Simulation summary

When monoclinic InAl₇N₅AsP₂ in Pm, no. 6 is calculated with LDA, the energy of mixing from InAl7N5P3 and InAl7N5As3 in the Pm structure is -4.271 meV/atom.